Relaxed structures from a DFT study of Mg on Hf's site in a stack of amorphous HfO2 between TiN(001) electrodes

They can include metastable forms and reference structures, such as a clean host or a free molecule. Learned potentials proposed many of the starting structures, and made any amorphous part.

A periodic cell (Hf52MgN65O106Ti65), relaxed in r2SCAN:
289
Lattice="10.79 0 0 0 10.79 0 -0.3902 -0.1193 27.2244" pbc="T T T"
Ti 2.431 0.691 0.046
Ti 5.728 5.696 0.029
N 1.18 6.914 0.036
Ti 3.271 7.317 0.05
N 9.457 8.625 0
N 0.352 0.292 0.066
N 4.509 1.138 0.055
Ti 6.567 1.653 0.067
N 8.656 1.968 0.068
Ti 10.723 2.294 0.087
Ti 8.192 4.042 0.058
Ti 1.647 4.904 0.055
N 7.802 6.128 0.058
Ti 9.878 6.531 0.087
Ti 7.345 8.116 0.062
Ti 0.786 9.012 0.104
Ti 4.894 9.859 0.079
Ti 9.104 10.754 0.114
N 2.433 0.712 2.13
Ti 4.508 1.129 2.143
N 6.578 1.556 2.136
N 10.736 2.37 2.13
Ti 2.033 2.777 2.103
N 4.09 3.207 2.088
Ti 6.157 3.616 2.089
N 8.234 4.04 2.132
Ti 10.323 4.457 2.09
N 1.606 4.854 2.116
Ti 3.658 5.282 2.103
N 5.742 5.694 2.098
Ti 7.818 6.116 2.147
N 9.896 6.522 2.148
Ti 1.186 6.922 2.147
N 3.262 7.348 2.118
Ti 5.345 7.768 2.133
N 7.403 8.189 2.122
Ti 9.475 8.588 2.087
Ti 2.85 9.424 2.061
N 4.916 9.845 2.134
Ti 6.982 10.286 2.073
Ti 0.357 0.305 2.168
Ti 8.657 1.966 2.155
N 0.772 9.01 2.156
N 9.072 10.683 2.15
N 4.508 1.131 4.237
Ti -0.053 2.376 4.233
N 2.024 2.788 4.232
Ti 4.091 3.21 4.212
N 6.163 3.619 4.222
Ti 8.245 4.033 4.24
N 10.322 4.446 4.228
Ti 1.613 4.857 4.222
N 3.677 5.272 4.234
Ti 5.744 5.686 4.229
N 7.83 6.109 4.239
N 1.191 6.936 4.236
Ti 3.261 7.361 4.239
N 5.341 7.769 4.222
Ti 7.423 8.197 4.245
N 9.491 8.6 4.245
Ti 0.777 9.019 4.248
N 2.852 9.431 4.239
Ti 4.923 9.843 4.234
N 7 10.261 4.233
N 0.363 0.3 4.272
Ti 2.438 0.702 4.255
Ti 6.586 1.54 4.251
N 8.661 1.958 4.256
Ti 9.908 6.525 4.262
Ti 9.072 10.669 4.271
Ti 4.5 1.152 6.334
Ti 6.162 3.6 6.34
N 8.25 4.024 6.341
Ti 10.348 4.441 6.344
N 5.757 5.686 6.319
Ti 7.83 6.099 6.349
Ti 1.188 6.937 6.322
N 3.272 7.351 6.327
Ti 5.356 7.769 6.31
N 7.431 8.184 6.342
N 4.93 9.85 6.348
Ti 0.369 0.316 6.375
N 2.436 0.724 6.391
N 6.588 1.536 6.362
Ti 8.668 1.958 6.359
N -0.048 2.375 6.383
Ti 2.02 2.782 6.356
N 4.095 3.197 6.38
N 1.613 4.861 6.382
Ti 3.691 5.255 6.376
N 9.916 6.518 6.363
Ti 9.515 8.602 6.384
N 0.782 9.019 6.362
Ti 2.851 9.441 6.412
Ti 7.001 10.251 6.373
N 9.081 10.672 6.389
Ti 3.282 7.341 8.316
Ti 6.559 1.511 8.438
N 6.177 3.597 8.396
Ti 8.266 3.977 8.39
N 10.34 4.445 8.437
Ti 5.747 5.689 8.377
Ti 9.999 6.493 8.432
N 1.213 6.95 8.422
N 5.351 7.77 8.384
Ti 7.416 8.208 8.392
Ti 0.757 8.983 8.422
Ti 4.973 9.854 8.421
N 0.363 0.312 8.526
Ti 2.455 0.768 8.502
N 4.512 1.138 8.457
N 8.647 1.953 8.533
Ti -0.034 2.426 8.509
N 2.024 2.796 8.47
Ti 1.57 4.867 8.524
N 7.841 6.094 8.477
N 9.529 8.592 8.539
N 2.872 9.402 8.534
N 7.014 10.22 8.535
Ti 9.069 10.681 8.466
Ti 4.119 3.155 8.553
N 3.687 5.292 8.552
O 8.272 4.075 10.428
O 5.766 5.752 10.422
O 6.766 1.252 10.508
O 10.507 2.28 10.491
O 7.654 8.149 10.47
O 0.782 9.15 10.514
O 4.877 9.942 10.511
O 2.341 0.508 10.587
O 4.21 3.357 10.578
O 1.692 5.162 10.592
Hf 7.717 6 10.625
O 9.863 6.495 10.59
O 9.103 10.636 10.642
Hf 2.944 9.33 10.674
Hf 3.79 5.299 10.758
Hf 8.498 2.216 11.101
O 3.426 7.381 11.115
Hf 0.393 0.523 11.17
Hf 9.729 8.518 11.173
Hf 6.745 9.925 11.219
Mg 5.449 2.218 11.533
Hf 0.53 5.606 12.169
O 7.037 3.074 12.543
O 5.681 8.477 12.536
O 8.299 9.062 12.628
O 7.633 6.126 12.689
O 1.256 1.405 12.803
O 9.509 1.623 12.819
O 4.199 5.426 12.834
O 10.45 7.424 12.795
O 2.655 9.319 12.814
O -0.128 9.948 12.775
O 6.849 0.291 12.943
O 9.971 4.327 12.927
O 4.258 1.765 12.996
O 1.854 4.055 13.12
Hf 3.947 7.516 13.247
O 1.838 6.646 13.519
Hf 2.807 0.506 13.694
Hf 3.749 3.67 13.831
Hf 7.708 4.427 13.779
Hf 7.156 7.811 13.798
Hf 8.9 10.7 13.788
Hf 0.353 2.879 13.951
Hf 0.802 8.518 14.117
O 5.434 7.209 14.683
Hf 6.012 0.772 14.791
O 4.385 10.308 14.751
O 2.413 2.224 14.879
O 6.183 4.724 14.984
O 7.351 9.437 15.01
O 7.969 1.244 15.118
O 1.72 10.215 15.143
O 2.886 7.928 15.176
O 4.997 2.414 15.32
O 8.865 3.901 15.344
O 9.909 9.616 15.269
O 0.501 4.67 15.431
O 8.1 6.588 15.385
O -0.15 1.581 15.487
O 3.381 4.582 15.593
Hf 1.967 6.032 15.611
O 0.235 7.21 15.797
Hf 9.665 5.545 16.387
Hf 6.148 6.202 16.357
Hf 3.713 9.412 16.451
Hf 8.956 2.317 16.625
Hf 0.364 10.663 16.613
Hf 3.478 2.605 16.671
O 6.174 -0.024 16.751
Hf 7.969 9.627 16.942
O 3.253 0.659 17.109
O 4.755 7.76 17.119
O 9.273 0.441 17.375
O 7.283 2.419 17.663
O 10.129 3.629 17.699
O 7.631 5.27 17.684
O 2.054 6.397 17.692
O 1.931 9.301 17.701
O 4.982 5.202 17.811
O 7.217 7.884 17.865
O 2.296 3.622 18.019
O 10.083 9.129 17.968
O 0.973 1.097 18.124
O 4.858 2.525 18.133
O 10.008 6.425 18.262
Hf 0.746 7.767 18.529
O 4.454 9.876 18.502
Hf 5.916 0.833 18.689
Hf 6.35 3.86 18.694
O 7.539 10.423 18.872
Hf 3.247 5.245 18.951
Hf 2.631 0.094 19.063
Hf 0.629 2.886 19.113
Hf 5.356 8.099 19.053
Hf 8.277 6.522 19.403
Hf 9.493 10.395 19.585
O 9.704 1.605 19.808
O 3.767 7.053 19.94
O 6.806 2.128 20.087
O 6.352 6.64 20.103
O 0.686 10.03 20.094
O 4.419 1.002 20.234
O 4.665 4.238 20.241
O 7.588 4.554 20.232
O 8.639 8.483 20.189
O 1.929 1.635 20.421
O 2.048 4.377 20.429
O 1.117 7.098 20.397
O 10.311 3.839 20.547
O 5.931 9.328 20.63
O 3.033 9.641 20.777
Hf 8.505 2.821 20.877
O 9.329 6.251 21.203
Hf 3.422 2.839 21.474
Hf 0.426 5.372 21.498
Hf 5.737 5.367 21.68
Hf 1.482 -0.027 21.837
Hf 2.77 7.636 21.769
Hf 7.646 9.059 21.844
Hf 4.698 10.437 21.83
O 9.061 10.611 21.802
O 3.263 0.951 22.573
O 4.968 3.498 22.698
O 4.162 6.173 22.667
O 6.644 7.236 22.66
O 8.405 2.365 22.786
O 1.709 6.227 22.83
O 4.234 8.67 22.814
O 1.679 9.108 22.927
O 2.225 3.533 22.958
O 7.087 4.768 23.007
O 6.432 10.369 22.966
O 0.534 1.209 23.057
O 10.073 4.803 23.117
Hf 8.538 6.192 23.076
O 8.986 8.2 23.112
Hf 9.43 0.988 23.593
Hf 2.969 5.215 24.29
Hf 5.18 7.545 24.31
Hf 5.949 3.583 24.594
Hf 1.741 2.367 24.661
O 5.138 5.542 24.986
O 3.094 7.237 24.999
Hf 2.347 9.26 24.955
O 8.584 10.508 24.964
O 6.138 1.605 25.071
O 10.368 2.295 25.067
O 3.629 3.293 25.1
Hf 9.866 4.31 25.106
O 9.274 6.383 25.063
O 6.958 8.265 25.128
Hf 9.232 8.463 25.12
O 4.564 9.53 25.143
Hf 6.416 10.435 25.074
O 2.145 0.487 25.171
O 7.878 3.889 25.239
O 1.215 4.547 25.156
O 0.364 8.913 25.227
N 1.633 2.622 27.078
N 5.755 3.544 27.065
N 2.459 9.279 27.133
Ti 3.704 3.074 27.208
N 9.93 4.319 27.212
N 3.271 5.164 27.192
N 4.947 7.637 27.198
N 6.594 10.192 27.187

A periodic cell (Hf52MgN65O106Ti65), relaxed in r2SCAN:
289
Lattice="10.79 0 0 0 10.79 0 -0.3902 -0.1193 27.2244" pbc="T T T"
Ti 2.41 0.701 0.046
Ti 5.706 5.705 0.03
N 1.157 6.924 0.037
N 9.435 8.632 0.001
N 0.329 0.299 0.067
N 4.485 1.147 0.061
Ti 6.543 1.661 0.07
N 8.633 1.976 0.07
Ti 10.701 2.3 0.089
Ti 8.17 4.052 0.06
Ti 1.625 4.913 0.054
N 7.779 6.137 0.058
Ti 9.855 6.539 0.087
Ti 3.25 7.328 0.053
Ti 7.322 8.127 0.065
Ti 0.764 9.023 0.105
Ti 4.874 9.866 0.079
Ti 9.079 10.761 0.114
N 2.406 0.721 2.134
Ti 4.48 1.136 2.145
N 6.55 1.564 2.138
N 10.709 2.378 2.128
Ti 2.008 2.785 2.105
N 4.062 3.216 2.092
Ti 6.126 3.624 2.094
N 8.206 4.048 2.132
Ti 10.296 4.465 2.091
N 1.579 4.862 2.115
Ti 3.63 5.29 2.104
N 5.715 5.703 2.099
Ti 7.79 6.125 2.149
N 9.869 6.531 2.147
Ti 1.159 6.931 2.147
N 3.235 7.357 2.12
Ti 5.317 7.778 2.137
N 7.376 8.198 2.125
Ti 9.449 8.597 2.088
Ti 2.824 9.435 2.064
N 4.888 9.854 2.141
Ti 6.952 10.292 2.076
Ti 0.33 0.313 2.169
Ti 8.629 1.973 2.159
N 0.746 9.019 2.159
N 9.044 10.691 2.152
N 4.475 1.139 4.248
Ti 10.701 2.381 4.223
N 1.988 2.796 4.233
Ti 4.058 3.218 4.223
N 6.131 3.626 4.222
Ti 8.211 4.04 4.237
N 10.289 4.454 4.229
Ti 1.58 4.865 4.223
N 3.644 5.282 4.231
Ti 5.712 5.699 4.231
N 7.799 6.117 4.242
N 1.159 6.944 4.238
Ti 3.229 7.371 4.242
N 5.31 7.778 4.228
Ti 7.391 8.206 4.248
N 9.459 8.608 4.25
N 2.82 9.44 4.245
Ti 4.891 9.851 4.249
N 6.967 10.269 4.242
N 0.329 0.308 4.274
Ti 2.405 0.71 4.269
Ti 6.553 1.544 4.251
N 8.627 1.964 4.254
Ti 9.876 6.534 4.261
Ti 0.745 9.028 4.251
Ti 9.04 10.676 4.275
Ti 8.623 1.962 6.35
Ti 6.131 3.608 6.333
N 8.212 4.03 6.344
Ti 10.305 4.446 6.344
N 5.723 5.696 6.318
Ti 7.802 6.107 6.349
Ti 1.146 6.944 6.324
N 3.237 7.361 6.332
Ti 5.327 7.784 6.317
Ti 0.327 0.326 6.379
N 2.396 0.733 6.391
Ti 4.463 1.16 6.361
N 6.549 1.542 6.371
N 10.696 2.38 6.388
Ti 1.97 2.789 6.355
N 4.054 3.206 6.367
N 1.573 4.868 6.379
Ti 3.653 5.264 6.369
N 9.88 6.523 6.364
N 7.397 8.192 6.351
Ti 9.477 8.604 6.391
N 0.744 9.027 6.364
Ti 2.816 9.449 6.422
N 4.894 9.86 6.361
Ti 6.966 10.259 6.39
N 9.043 10.677 6.395
Ti 3.248 7.334 8.323
N 6.135 3.607 8.382
Ti 8.212 3.962 8.402
N 10.295 4.447 8.44
Ti 5.719 5.707 8.373
Ti 9.96 6.495 8.438
N 1.174 6.957 8.423
N 5.317 7.783 8.403
Ti 7.386 8.211 8.409
Ti 0.727 8.988 8.42
Ti 4.934 9.846 8.422
N 0.323 0.325 8.549
Ti 2.373 0.779 8.476
N 4.46 1.159 8.518
Ti 6.539 1.53 8.467
N 8.595 1.948 8.491
N 1.96 2.806 8.457
Ti 4.073 3.213 8.493
Ti 1.529 4.867 8.52
N 3.653 5.3 8.536
N 7.809 6.093 8.48
N 9.498 8.593 8.544
N 2.836 9.406 8.541
Ti 9.031 10.693 8.481
Ti -0.109 2.433 8.557
N 6.972 10.225 8.563
O 8.184 4.037 10.443
O 5.737 5.74 10.406
O 6.609 1.28 10.544
O 10.377 2.276 10.501
O 4.076 3.309 10.532
O 7.627 8.138 10.47
O 0.762 9.188 10.513
O 2.375 0.548 10.61
O 1.675 5.164 10.565
Hf 7.692 5.972 10.637
O 9.829 6.48 10.582
O 4.806 10.074 10.597
Hf 3.782 5.254 10.748
Hf 2.882 9.289 10.678
O 9.034 10.609 10.663
Mg 4.479 1.407 10.838
O 3.421 7.368 11.087
Hf 0.327 0.564 11.194
Hf 9.721 8.494 11.17
Hf 6.76 9.931 11.218
Hf 8.284 2.218 11.284
Hf 0.554 5.576 12.172
O 5.689 8.485 12.525
O 8.329 9.017 12.63
O 7.636 6.132 12.679
O 1.271 1.38 12.796
O 4.206 1.638 12.837
O 9.575 1.564 12.826
O 7.208 3.059 12.775
O 4.23 5.387 12.803
O 10.503 7.401 12.771
O 2.646 9.264 12.818
O -0.104 9.916 12.791
O 6.988 0.285 12.927
O 10.007 4.326 12.963
O 1.881 4.002 13.058
Hf 3.972 7.474 13.241
O 1.881 6.599 13.518
Hf 2.808 0.45 13.692
Hf 3.799 3.557 13.692
Hf 7.164 7.801 13.786
Hf 8.956 10.656 13.799
Hf 7.773 4.506 13.89
Hf 0.385 2.856 13.953
Hf 0.843 8.466 14.124
Hf 6.072 0.759 14.731
O 5.458 7.165 14.667
O 4.427 10.304 14.729
O 2.454 2.188 14.835
O 7.356 9.405 15.004
O 6.25 4.71 15.111
O 8.03 1.164 15.176
O 5.019 2.384 15.183
O 2.936 7.9 15.163
O 1.751 10.158 15.164
O 9.921 9.591 15.315
O 8.957 3.877 15.379
O 0.578 4.638 15.438
O 8.169 6.547 15.351
O -0.093 1.553 15.5
O 3.435 4.522 15.489
Hf 2.053 5.982 15.601
O 0.294 7.173 15.786
Hf 9.749 5.529 16.4
Hf 6.207 6.228 16.386
Hf 3.751 9.423 16.437
Hf 9.022 2.295 16.642
Hf 3.53 2.623 16.607
Hf 0.409 10.637 16.633
O 6.189 -0.011 16.723
Hf 7.997 9.656 16.916
O 3.285 0.674 17.088
O 4.792 7.779 17.11
O 9.332 0.427 17.421
O 7.349 2.427 17.668
O 10.188 3.633 17.707
O 7.681 5.281 17.704
O 2.105 6.38 17.677
O 1.979 9.301 17.713
O 5.021 5.226 17.819
O 7.258 7.89 17.839
O 2.359 3.609 17.997
O 10.138 9.111 17.981
O 1.013 1.095 18.13
O 4.922 2.541 18.056
O 10.059 6.417 18.271
Hf 0.8 7.755 18.523
O 4.489 9.889 18.491
Hf 5.943 0.841 18.659
Hf 6.395 3.866 18.682
Hf 3.287 5.237 18.947
O 7.553 10.423 18.852
Hf 5.388 8.109 19.044
Hf 2.671 0.112 19.053
Hf 0.675 2.887 19.118
Hf 8.313 6.531 19.398
Hf 9.52 10.392 19.57
O 9.74 1.605 19.808
O 3.8 7.058 19.936
O 6.827 2.134 20.074
O 6.388 6.652 20.096
O 0.703 10.041 20.109
O 4.437 1.019 20.206
O 4.695 4.231 20.235
O 7.614 4.559 20.242
O 8.655 8.496 20.186
O 1.954 1.64 20.426
O 2.07 4.372 20.414
O 1.152 7.096 20.394
O 10.338 3.837 20.549
O 5.952 9.341 20.621
O 3.055 9.651 20.768
Hf 8.531 2.816 20.868
O 9.363 6.264 21.198
Hf 3.439 2.849 21.475
Hf 0.446 5.371 21.498
Hf 5.758 5.378 21.671
Hf 1.502 -0.015 21.832
Hf 2.792 7.644 21.762
Hf 7.658 9.072 21.837
Hf 4.715 10.45 21.812
O 9.062 10.626 21.802
O 3.29 0.965 22.565
O 4.977 3.508 22.701
O 4.176 6.178 22.663
O 6.657 7.247 22.651
O 8.421 2.379 22.781
O 1.724 6.237 22.827
O 4.261 8.678 22.796
O 1.703 9.118 22.925
O 2.225 3.545 22.951
O 7.092 4.787 23.015
O 6.439 10.382 22.964
O 0.54 1.213 23.055
O 10.082 4.813 23.118
Hf 8.55 6.205 23.064
O 8.993 8.212 23.111
Hf 9.431 0.987 23.583
Hf 2.962 5.227 24.289
Hf 5.177 7.553 24.297
Hf 5.939 3.594 24.594
Hf 1.728 2.378 24.655
O 5.125 5.55 24.991
O 3.087 7.25 24.994
Hf 2.333 9.269 24.957
O 8.571 10.519 24.965
O 6.117 1.614 25.077
O 10.36 2.302 25.064
O 3.616 3.302 25.102
Hf 9.85 4.313 25.101
O 9.258 6.388 25.06
O 6.945 8.276 25.127
Hf 9.214 8.472 25.121
O 4.55 9.537 25.139
Hf 6.401 10.446 25.068
O 2.133 0.498 25.172
O 7.864 3.888 25.245
O 1.204 4.554 25.155
O 0.348 8.924 25.225
N 1.612 2.631 27.081
N 5.734 3.553 27.071
N 2.438 9.288 27.137
Ti 3.681 3.084 27.208
N 9.909 4.328 27.209
N 3.248 5.174 27.195
N 4.924 7.647 27.206
N 6.571 10.202 27.186

A periodic cell (Hf52MgN65O106Ti65), relaxed in r2SCAN:
289
Lattice="10.79 0 0 0 10.79 0 -0.3902 -0.1193 27.2244" pbc="T T T"
Ti 2.414 0.705 0.048
Ti 5.708 5.704 0.035
N 1.161 6.924 0.041
N 9.439 8.632 0.003
N 0.332 0.301 0.07
N 4.488 1.148 0.066
Ti 6.542 1.663 0.077
N 8.638 1.976 0.075
Ti 10.706 2.302 0.088
Ti 8.171 4.053 0.06
Ti 1.633 4.908 0.058
N 7.782 6.136 0.062
Ti 9.86 6.54 0.091
Ti 3.252 7.328 0.054
Ti 7.324 8.128 0.068
Ti 0.77 9.022 0.107
Ti 4.876 9.861 0.08
Ti 9.083 10.762 0.118
N 2.41 0.719 2.137
Ti 4.483 1.135 2.147
N 6.554 1.562 2.142
N 10.714 2.377 2.13
Ti 2.013 2.786 2.108
N 4.066 3.215 2.105
Ti 6.129 3.623 2.099
N 8.21 4.048 2.135
Ti 10.3 4.464 2.098
N 1.582 4.861 2.119
Ti 3.635 5.289 2.111
N 5.719 5.702 2.105
N 3.239 7.355 2.126
Ti 5.32 7.777 2.141
N 7.38 8.197 2.129
Ti 9.452 8.596 2.093
Ti 2.831 9.432 2.069
N 4.892 9.853 2.146
Ti 6.954 10.288 2.081
Ti 0.337 0.312 2.172
Ti 8.633 1.972 2.163
Ti 7.794 6.125 2.153
N 9.873 6.53 2.151
Ti 1.163 6.93 2.151
N 0.75 9.018 2.161
N 9.047 10.69 2.154
Ti 6.557 1.541 4.249
Ti 10.708 2.379 4.229
N 1.99 2.793 4.237
N 6.138 3.624 4.226
Ti 8.212 4.039 4.243
N 10.295 4.452 4.236
Ti 1.587 4.864 4.222
N 3.649 5.282 4.239
Ti 5.716 5.695 4.237
N 7.803 6.114 4.248
N 1.164 6.941 4.245
Ti 3.233 7.366 4.25
N 5.315 7.774 4.235
N 6.971 10.266 4.248
N 0.334 0.305 4.278
Ti 2.408 0.708 4.267
N 4.479 1.135 4.254
N 8.631 1.962 4.258
Ti 4.063 3.216 4.251
Ti 9.882 6.532 4.265
Ti 7.397 8.201 4.25
N 9.464 8.605 4.254
Ti 0.749 9.025 4.255
N 2.825 9.436 4.252
Ti 4.896 9.848 4.258
Ti 9.045 10.672 4.275
Ti 6.149 3.603 6.336
N 5.727 5.693 6.329
Ti 1.153 6.937 6.334
N 3.24 7.361 6.345
Ti 5.329 7.786 6.33
Ti 0.334 0.321 6.383
N 2.4 0.728 6.396
Ti 4.473 1.127 6.362
N 6.554 1.536 6.375
Ti 8.631 1.958 6.352
N -0.091 2.377 6.393
Ti 1.963 2.786 6.359
N 4.059 3.203 6.354
N 8.22 4.026 6.35
Ti 10.309 4.444 6.352
N 1.579 4.865 6.389
Ti 3.655 5.282 6.378
Ti 7.806 6.103 6.356
N 9.886 6.521 6.371
N 7.402 8.188 6.358
Ti 9.484 8.6 6.395
N 0.75 9.023 6.371
Ti 2.82 9.443 6.429
N 4.9 9.85 6.368
Ti 6.972 10.256 6.396
N 9.049 10.672 6.4
Ti 4.071 3.201 8.341
N 6.129 3.597 8.403
Ti 8.203 3.951 8.411
N 10.304 4.444 8.445
Ti 5.717 5.699 8.388
Ti 9.97 6.489 8.446
N 1.18 6.95 8.433
Ti 3.256 7.316 8.35
N 5.325 7.774 8.414
Ti 7.395 8.202 8.418
Ti 0.732 8.988 8.428
Ti 4.94 9.843 8.435
N 0.331 0.322 8.549
Ti 2.382 0.78 8.492
N 4.459 1.18 8.544
Ti 6.54 1.528 8.483
N 8.598 1.944 8.487
N 1.977 2.805 8.483
N 7.813 6.085 8.487
N 9.504 8.588 8.544
N 2.843 9.4 8.547
Ti 9.034 10.69 8.49
Ti -0.097 2.431 8.567
Ti 1.547 4.863 8.56
N 3.665 5.266 8.577
N 6.976 10.221 8.573
O 8.189 4.024 10.448
O 5.748 5.712 10.416
O 6.599 1.296 10.536
O 10.375 2.272 10.498
O 7.638 8.127 10.473
O 0.769 9.191 10.516
O 2.388 0.557 10.598
O 1.69 5.168 10.573
Hf 7.708 5.96 10.649
O 9.836 6.477 10.583
O 4.815 10.067 10.585
Hf 2.892 9.295 10.691
O 9.041 10.606 10.656
Hf 3.801 5.293 10.831
Mg 4.495 1.422 10.915
O 3.428 7.376 11.066
Hf 0.336 0.567 11.201
Hf 9.729 8.498 11.181
Hf 6.769 9.919 11.211
Hf 8.275 2.208 11.312
O 4.038 3.366 11.301
Hf 0.541 5.574 12.178
O 5.709 8.507 12.533
O 8.34 9.026 12.629
O 7.628 6.132 12.68
O 1.315 1.39 12.772
O 9.606 1.572 12.827
O 7.196 3.063 12.783
O 10.47 7.396 12.785
O 2.634 9.252 12.816
O -0.094 9.921 12.796
O 7.055 0.318 12.87
O 4.346 1.378 12.934
O 4.217 5.502 12.875
O 9.987 4.326 12.958
O 1.834 4.028 13.052
Hf 3.99 7.516 13.293
Hf 3.784 3.491 13.475
O 1.85 6.612 13.522
Hf 2.789 0.392 13.729
Hf 7.193 7.807 13.798
Hf 8.965 10.668 13.812
Hf 0.381 2.854 13.944
Hf 7.763 4.512 13.902
Hf 0.819 8.44 14.149
Hf 6.021 0.761 14.625
O 5.49 7.222 14.703
O 2.475 2.186 14.779
O 4.423 10.244 14.756
O 7.355 9.444 14.974
O 7.992 1.186 15.149
O 5.046 2.413 15.124
O 6.278 4.739 15.147
O 2.942 7.881 15.178
O 1.746 10.119 15.194
O 9.916 9.574 15.314
O 8.96 3.883 15.373
O 3.444 4.512 15.401
O 0.573 4.623 15.432
O 8.19 6.569 15.353
O -0.103 1.529 15.479
Hf 2.076 5.939 15.568
O 0.295 7.164 15.805
Hf 9.758 5.529 16.401
Hf 6.217 6.255 16.403
Hf 3.566 2.671 16.524
Hf 3.744 9.421 16.464
Hf 9.002 2.287 16.613
Hf 0.393 10.622 16.643
O 6.173 0.011 16.703
Hf 7.943 9.687 16.906
O 3.286 0.706 17.081
O 4.777 7.783 17.139
O 9.31 0.421 17.407
O 7.356 2.441 17.669
O 10.18 3.627 17.689
O 7.684 5.297 17.714
O 2.114 6.371 17.657
O 1.976 9.313 17.736
O 5.02 5.237 17.815
O 7.246 7.904 17.834
O 4.926 2.569 18.023
O 2.366 3.611 17.968
O 10.153 9.117 17.989
O 0.992 1.096 18.127
O 10.057 6.412 18.279
Hf 0.807 7.737 18.499
O 4.488 9.909 18.499
Hf 5.925 0.865 18.631
Hf 6.396 3.878 18.675
Hf 3.284 5.231 18.925
O 7.529 10.438 18.852
Hf 2.668 0.144 19.039
Hf 0.669 2.897 19.092
Hf 5.377 8.122 19.059
Hf 8.311 6.544 19.397
Hf 9.511 10.396 19.556
O 9.728 1.61 19.797
O 3.793 7.064 19.938
O 6.816 2.152 20.064
O 6.384 6.664 20.098
O 0.682 10.07 20.129
O 4.43 1.046 20.205
O 4.692 4.237 20.233
O 8.641 8.51 20.187
O 7.606 4.573 20.251
O 1.948 1.657 20.421
O 2.066 4.376 20.401
O 1.148 7.102 20.382
O 10.332 3.848 20.531
O 5.943 9.346 20.638
O 3.05 9.669 20.767
Hf 8.524 2.821 20.856
O 9.362 6.277 21.199
Hf 3.438 2.856 21.457
Hf 0.443 5.376 21.485
Hf 5.759 5.382 21.664
Hf 1.496 -0.003 21.827
Hf 2.788 7.654 21.75
Hf 7.651 9.085 21.84
Hf 4.706 10.466 21.809
O 9.049 10.638 21.813
O 3.286 0.983 22.569
O 4.975 3.519 22.7
O 4.18 6.191 22.663
O 6.655 7.258 22.655
O 8.42 2.394 22.777
O 1.725 6.242 22.816
O 4.245 8.693 22.806
O 2.226 3.554 22.947
O 1.692 9.128 22.925
O 7.087 4.8 23.025
O 6.428 10.392 22.971
O 0.536 1.227 23.057
O 10.084 4.821 23.116
Hf 8.551 6.213 23.062
O 8.991 8.22 23.114
Hf 9.423 0.995 23.575
Hf 2.963 5.227 24.273
Hf 5.177 7.556 24.29
Hf 1.73 2.378 24.638
Hf 5.942 3.601 24.584
Hf 2.336 9.271 24.943
O 5.124 5.551 24.994
O 3.086 7.249 24.997
O 8.571 10.524 24.967
O 6.121 1.62 25.084
O 10.365 2.307 25.07
O 3.617 3.303 25.103
Hf 9.855 4.317 25.097
O 9.261 6.394 25.062
O 6.945 8.279 25.132
Hf 9.216 8.478 25.12
O 4.552 9.538 25.148
Hf 6.401 10.451 25.069
O 2.135 0.5 25.175
O 7.869 3.891 25.249
O 1.209 4.554 25.157
O 0.352 8.922 25.232
N 1.616 2.633 27.091
N 5.737 3.553 27.081
N 2.441 9.289 27.136
Ti 3.684 3.087 27.203
N 9.911 4.331 27.21
N 3.252 5.173 27.205
N 4.927 7.648 27.215
N 6.573 10.204 27.189
